Simulation summary

Calculations on Hf2MnAs2 (Cm) with r²SCAN (remark: doubtful) yield an E<sub>mix</sub> (ref. Mn<sub>3</sub>As<sub>2</sub> and Hf<sub>3</sub>As<sub>2</sub>, both C2/m) of -81.19 meV per atom.